r2SCAN+rVV10 gives the reaction O-H* + O-GaMe2* → (O)2GaMe* + CH4 (later ligand exchange; following O-H* + GaMe3 → O-GaMe2* + CH4; the grafted Ga is bonded to one O and one OH of the surface) on Si(100)-(2×1), with one OH and one H on each dimer, and every OH on the same side of the row (1.18 nm² cell) a TS bond length of the new H-C bond of 1.42 angstrom, a TS bond length of the scissile O-H bond of 1.24 angstrom, a TS bond length of the scissile Ga-C bond of 2.15 angstrom and a lower bound on the imaginary frequency of the transition state of 1312 cm-1.